Simulation summary

a-InGaZnO4 obtained at a quenching rate of 3 K ps⁻¹, Ga atom (bonded to 4 O; 3.92 Å from the defect) at an O vacancy (charge 0; the missing O was bonded to 1 Ga and 2 Zn; nearest metals Zn at 1.5 Å, Ga at 1.7 Å, Zn at 1.9 Å, Zn at 3.2 Å and Zn at 3.5 Å) / LAK on r2SCAN geometries (remark: such values missed their lab check; a learned potential made the glass) / nuclear quadrupole coupling constant C_Q of ⁷¹Ga -14.1 MHz
wurtzite CdSe, point defect Ru_Cd / G₀W₀@r2SCAN + r2SCAN+rVV10 relaxation energies (remark: spin-orbit coupling matters here, and is left out; less sure for a partly filled d or f shell; not converged with the cell's size; not checked against measurements) / (2+/1+) thermodynamic transition level above the valence band edge 0.73 eV
(Al, Ta) co-doped SrTiO3 perovskite (1 Al and 1 Ta on Ti sites per 8 f.u.), configuration: lowest-energy found, stress: none, space group: Pm, axes: pseudocubic (a ≤ b ≤ c) / r2SCAN+rVV10 (remark: not checked against measurements; the cell is polar, so this may be a frozen ferroelectric's response; omits the quantum motion that keeps real SrTiO3 non-polar; includes local shifts around the defects) / formal-charge ionic polarization 4.8 μC/cm²
Ge (001) (2x1, otherwise H-covered, dimer partner of first atom: 1 C), reaction Cl* + H* → HCl(g) (recombinative desorption) at neighbouring atoms of two dimers in one row (Ge-Cl and Ge-H), cell cross-section 2.56 nm² parallel to the surface / RPBE//r2SCAN+rVV10 (remark: not checked against measurements) / energy change of reaction, final state = separated products 1.66 eV
bare Al(111), surface Al atom (bonded to 9 Al, and to O of the adsorbate; 0.1 Å above the adsorbate-free surface's top heavy atom; one of 3 alike) beside reacted O3 (split into 3 × O (on Al)), coverage 0.91 per nm² / r2SCAN on r2SCAN+rVV10 geometries (remark: other products may be lower) / net Bader charge of the aluminum atom in the ground state 0.69 e / Bader charge on core-ionised Al, counting the hole's positive charge -0.51 e
PH2/IrSi(011), Si-terminated, axes b < a < c / rev-vdW-DF2 (remark: this method missed its lab check) / ΔE_form (ref. PH3(g) and H2(g)) -1.48 eV
adsorbed PH2 on Pt(111) / rev-vdW-DF2 (remark: this method missed its lab check) / ΔE_form (ref. PH3(g) and H2(g)) -2.09 eV
gas-phase dissociation TeMeBr⁺ → TeBr⁺ + CH3 / ωB97M-V//ωB97X-D3(BJ) (remark: not checked against measurements) / dissociation energy at 0 K 2.69 eV
aqueous Si-O bond rupture in the SiF3-OSi(NH2)3 cluster model of Si oxynitride with OH⁻ as the etching species, 1 M etchant, 3 more waters treated explicitly, associative channel / LC-ωPBE-D3(BJ)/SMD//B3LYP-D4 (remark: this method missed its lab check) / complexation free energy at 25 °C (reactant complex minus separated reactants) 39.1 kJ mol⁻¹ / ΔG of the first intermediate (adduct) vs. separated reactants at 25 °C 17.7 kJ mol⁻¹ / ΔG of the second intermediate vs. separated reactants (adduct, 25 °C) -66.9 kJ mol⁻¹ / ΔG(separated reactants → adduct IM3) at 25 °C -30.4 kJ mol⁻¹ / ΔG(INT4) vs. separated reactants (adduct, 25 °C) -44.9 kJ mol⁻¹ / G(TS5, Si–O cleavage) − G(separated reactants) at 25 °C -10.9 kJ mol⁻¹
OSG network (SiCOH) of composition Si27C18O45H54 with 1.5 silicon atoms per CH3 group, reaction Si-O + H2S → Si-SH + H-O of one molecule with one Si-O bond, attack at Si bearing 3 O and 1 C, leaving O attached to 2 Si with a bond angle of 134°, at one 1.64 Å bond selected for a low-energy product / rev-vdW-DF2 on r2SCAN+rVV10 geometries (remark: not checked against measurements; the glass is a bond-switching model; includes a lasting rearrangement of the glass) / insertion energy of the intact molecule from the gas phase to a site beside the bond in the empty glass -0.06 eV
Al3Sc (space group Pm-3m), S trapped at a vacancy of Sc, S next to 4 Al and 1 Sc, including the vacancy's formation, S taken from S2 gas, removed Sc referred to the pure element / r²SCAN (remark: not checked against measurements) / solution energy without ZPE correction 2.17 eV / ZPE-corrected solution energy 2.20 eV
a C dangling bond (backed by three Si, a C adatom over a second-layer C) with added F near the interface of SiO2 on the polar faces of 4H-SiC, 0.4 Å into the amorphous SiO2 from interface 1, the Si face, (0001), of 4H-SiC against SiO2 / HISS (remark: one site in one model; the site was built around H, so may be tight; a lower structure may be missing; not checked against measurements) / reaction energy of defect passivation against molecular F2, with the Fermi level half the band gap above the 4H-SiC valence band edge (positive if endothermic, negative if exothermic) -3.10 eV / passivation reaction energy (negative if exothermic) from HF, releasing 1/2 H2 (Fermi level at mid-gap of 4H-SiC) -0.06 eV
β-Si3N4 (space group P63/m), point defect Sn_Si, charge -1, spin 1/2, about Cs symmetry, nucleus: N with 2 Si at 1.67 to 1.69 Å and 1 Sn at 2.05 Å, 2.05 Å from the atom with the most spin, mean of 2 alike / r2SCAN on HSE06 geometries (remark: this charge is never the stable one) / ¹⁴N nuclear quadrupole coupling constant -1.84 MHz / Voronoi atomic spin population ρ 0.124 electrons
third transition state in the aqueous cleavage of the In-O bond of In(OH)2(H2O)-OIn(OH)2(H2O) (a cluster model of In2O3) by HO2⁻ (keeping its O-O bond), 3 further explicit waters, etchant at 1 mol/L, a path on which the metal first binds the new group; at this point: In-O breaks / ωB97M-V/SMD//B3LYP-D4 / In-O Wiberg bond order (bond to the leaving group) 0.07 / IAO partial charge of the central In 1.58 e / IAO atomic charge on the departing O atom -0.92 e
alpha-Ti (space group P63/mmc), vacancy-mediated Au diffusion on the Ti sublattice, path: the lowest for long-range travel within one plane / RPBE (remark: a rival form or path lies close; the same calculation in PBEsol missed its lab check) / lowest principal value of the migration dipole tensor, P_saddle − ⟨P_ground⟩ with the ground state averaged over its orientations (positive when it dilates the lattice) -2.9 eV / ΔP2 (ΔP1 ≤ ΔP2 ≤ ΔP3), principal values of the saddle-point elastic dipole minus the orientation-averaged ground-state dipole, positive = expansive -0.7 eV / ΔP_max, largest principal elastic dipole of the transition state after subtracting the orientation-averaged ground-state dipole (positive for dilatation of the crystal) 7.3 eV
atomic H adlayer on Ir(111), 1.03 nm² of surface per periodic cell / rev-vdW-DF2 / Φ at 1.0 adsorbates per nm² 5.73 eV / layer-averaged Bader charge of the adsorbates at a surface density of 1.0 nm⁻² -0.06 e / Φ at 3.9 adsorbates per nm² 5.67 eV / layer-averaged Bader charge of the adsorbates at a surface density of 3.9 nm⁻² -0.06 e / Φ at 5.8 adsorbates per nm² 5.64 eV / layer-averaged Bader charge of the adsorbates at a surface density of 5.8 nm⁻² -0.05 e
B-Ta2O5 (space group C2/c), Y on Ta's site, with the pure elements as reservoirs / HSE06 (remark: a hybrid suits this metal reservoir poorly; not checked against measurements) / defect formation energy E^f for a mid-gap Fermi level 1.21 eV / most stable charge state with the Fermi level at midgap -2 e / energy of formation for net charge 0 with the electron chemical potential at the VBM 3.63 eV / energy of formation for net charge -1 with the electron chemical potential at the VBM 4.79 eV / energy of formation for net charge -2 with the electron chemical potential at the VBM 5.97 eV
amorphous HfO2 with 6.7 OH per nm², reaction [C2F3O2]* + Hf(NMe2)4 → NMe2* + [C2F3O2]Hf(NMe2)3* (Hf(NMe2)4 = tetrakis(dimethylamido)hafnium) at a full inhibitor layer of CF3COOH (bound by CF3COOH + OH* → C2O2F3* + H2O; 4.2 per nm²), less one molecule per cell,, 1.19 nm² cell / rev-vdW-DF2//r2SCAN+rVV10 (remark: not checked against measurements; from a constrained structure, not a true saddle; one patch of a glass that a learned potential made; the constraint may raise the top) / saddle-point energy relative to the isolated reactants -0.18 eV / energy barrier with respect to the adsorbed state 0.53 eV
amorphous Al2O3 surface with an OH density of 7.2 nm⁻², reaction O-H* + HfI4 → O-HfI3* + HI, cell footprint 1.11 nm² / rev-vdW-DF2//r2SCAN+rVV10 (remark: r2SCAN+rVV10 missed its lab check on barriers; a higher saddle may lie on the way; a lower path may exist; one patch of a glass that a learned potential made; other bonds change too; the slab has a lower form) / saddle-point energy relative to the isolated reactants -1.18 eV
non-crystalline In–Ga–Zn oxide with [In]:[Ga]:[Zn] = 3:1:2, O atom (bonded to 3 In and 1 Zn; 3.22 Å from the defect) at interstitial H (charge -1; as a hydroxyl; nearest metals Zn at 2.4 Å, Zn at 2.4 Å, Zn at 2.6 Å, In at 2.6 Å and In at 2.7 Å) / r²SCAN (remark: not checked against measurements; a learned potential made the glass; it may ionize in a larger cell; metals trap two of the electrons, and in HSE06 such forms are almost never as stable as charge +1; without the cell's charged background, about 0.2 eV higher per unit of positive charge; with the core hole its sign may differ) / initial-state O 1s binding energy relative to the average for oxygen in the defect-free film 0.88 eV / O 1s binding energy shift in the initial-state approximation, relative to the same atom without the defect 0.07 eV
7.9 F atoms per nm² between two CsCl-type IrAl(110) crystals, bottom-up layer sequence, 0° between close-packed rows / PBEsol + Landauer transport (remark: the same calculation in r2SCAN missed its lab check on sharp joins of pure metals; an idealized interface; a lower structure may exist) / specific resistance (resistance × area) 10.9 fΩ m² / average probability of electron reflection 77.7 % / Landauer conductance per unit area 0.07152 ×10¹⁵ S/m²
oxygen vacancy in amorphous gallium–zinc oxide (Ga:Zn atomic ratio 1:1), N = 162 atoms, sample 6 / r2SCAN + transition-state theory (remark: a learned potential made the glass; not checked against measurements) / log10 of the defect diffusion coefficient in cm²/s for charge state +2 at 100 °C -23.5 / log10 of the defect diffusion coefficient in cm²/s for charge state +2 at 200 °C -19.1 / log10 of the defect diffusion coefficient in cm²/s for charge state +2 at 300 °C -16.2 / log10 of the defect diffusion coefficient in cm²/s for charge state +2 at 400 °C -14.2
bare GaAs(110), reaction Zn(CH3)2(g) → ZnCH3* + CH3* (dissociative adsorption; ZnCH3 goes to the As atom and CH3 to the Ga atom) at two top atoms that surface each other across a trough (bare Ga and bare As), cell cross-section 1.35 nm² parallel to the surface / transition-state theory on rev-vdW-DF2//r2SCAN+rVV10 (remark: r2SCAN+rVV10 missed its lab check on barriers) / log10 r (r in s⁻¹ per free site), from the gas phase at 1 Torr and 400 °C 4.0 / log10 r (r in s⁻¹ per free site), from the gas phase at 1 Torr and 550 °C 3.7 / log10 r (r in s⁻¹ per free site), from the gas phase at 1 Torr and 700 °C 3.5 / log k (base 10, s⁻¹) referenced to the adsorbed state, T = 400 °C 11.9 / log k (base 10, s⁻¹) referenced to the adsorbed state, T = 550 °C 12.0 / log k (base 10, s⁻¹) referenced to the adsorbed state, T = 700 °C 12.1
gaseous SiMeF2, name: difluoro(methyl)silicon / ωB97X-D3(BJ) / Hirshfeld charge q(Si) 0.43 e / net Hirshfeld charge on the Me ligand -0.03 e / q_Hirshfeld per F atom -0.20 e / spin population (Hirshfeld) of the silicon atom 0.74 / integrated Hirshfeld spin density on the methyl group 0.14 / Hirshfeld spin population per F atom 0.06
bare W(110), reaction C5H7O2* + H2O → Hacac + OH* at a full inhibitor layer of acetylacetone (enol) (bound by Hacac → C5H7O2* + ½ H2; 2.7 per nm²), 1.48 nm² cell, gas at 10 Pa / transition-state theory on r2SCAN+rVV10 (remark: this method missed its lab check on layers' densities and losses) / log10(k_des/s⁻¹) of the gaseous product at 250 °C -1.8 / log10 of the reaction probability at 250 °C -19.8
H-covered InP(001)-2×2, reaction Ga(C2H5)3(g) + H* → Ga(C2H5)2* + C2H6(g) (exchange with a surface group; the molecule's C atom bonds to the surface group's H atom, and the rest of the molecule stays on the surface) at a surface P atom, one H on each dimer, 1.39 nm² cell / r2SCAN+rVV10 (remark: not checked against measurements) / adsorption energy of the reactant before it reacts (negative values mean binding) -1.27 eV / energy of the separated products relative to the separated reactants -1.64 eV / energy of reaction from isolated reactants to adsorbed products, before any product desorbs -1.50 eV
(La_Hf, V_O) defect pair at the 180° domain wall parallel to (100) in the polar orthorhombic Pca2₁ phase of Hf0.5Zr0.5O2, opposite tetragonal pattern in the two domains, no polar-layer offset, cation species alternating plane by plane along [001], defect complex of charge +1 at fractional coordinates (0, 0, 0) and (0.25, -0.25, 0.25) of the nonpolar parent phase, 3-fold oxygen site, one complex per 51 Å² of wall / r2SCAN+rVV10 (remark: not checked against measurements; the defect changes its form as the wall passes; a layer can be half reversed, so the wall's places are only nominal; the defect's form is only metastable; the wall slides freely from some places; uncorrected for its images' field, which can attract the wall) / Eb to the domain wall (positive if attractive) 1.406 eV
Si, point defect Sn_Si, defect conc. 1E20/cm³, charge 0 / HSE06 (partly with r2SCAN force constants) + T-matrix and Boltzmann transport (remark: the same calculation in r2SCAN missed its lab check) / κL (300 K, defect mass perturbation only) 80.2 W/mK / κL (300 K, defect IFC perturbation only) 153 W/mK
bulk solid phase of LaF3 (space group P-3c1), etch reaction LaF3(s) + en(g) → LaF3(en)(g) (en = ethylenediamine) / RPBE//r2SCAN+rVV10 (remark: only r2SCAN+rVV10 has a lab check's verdict) / ΔE_overall per atom removed 1.26 eV
neutral Mn atom interacting with a neutral Y atom in vacuum, lowest electronic state found, unrestricted calculation / scalar-relativistic MP2 (remark: less sure, as one determinant describes the pair poorly; unlike r2SCAN's) / excess of α over β electrons at an interatomic distance of 0.7 Å 2 / excess of α over β electrons at an interatomic distance of 1.6 Å 0.00 / excess of α over β electrons at an interatomic distance of 1.8 Å 0.00 / excess of α over β electrons at an interatomic distance of 2 Å 4
aqueous half-reaction [Cu(OH)4]⁻ + e⁻ ⇌ [Cu(OH)4]²⁻ / ωB97M-V/SMD//B3LYP-D4 with no outer waters and a literature proton hydration energy (remark: this method missed its lab check; the method's mean absolute error on like measurements is 0.49 V) / standard electrode potential vs SHE 0.75 V
m-ZrO2, point defect N_O, charge +4, at a 3-fold site of O, C1 symmetry, local vibrational mode: the 2nd highest of 2, an asymmetric O-N-O stretch / r²SCAN (remark: its lab check passed, but had no case like this) / wave number within the harmonic approximation 931 cm^-1 / harmonic wavenumber after ¹⁴N → ¹⁵N isotopic substitution at the defect N atom 912 cm^-1